formula & space group & case & theory & result \\
\hline
ZrAuCu2 & Pmm2 & - & rMGGAC & DOS near EF (about ±0.2 eV) 0.509 states/eV per atom; mean magnitude of the group velocity on the Fermi surface 5.076 10⁵ m/s \\
HfZrPt2Ga4 & Amm2 & at 12 GPa & LDA & DOS near EF (about ±0.2 eV) 0.353 states/eV per atom \\
MnFe2Ni & I4/mmm & - & r²SCAN-L & DOS near EF (about ±0.2 eV) 0.871 states/eV per atom; mean magnitude of the group velocity on the Fermi surface 3.021 10⁵ m/s; spin polarization near EF -0.19 %; largest on-site spin moment 2.081 μB \\
NiSbAs & Pmn2_1 & - & GGA-PBEsol & DOS near EF (about ±0.2 eV) 0.433 states/eV per atom \\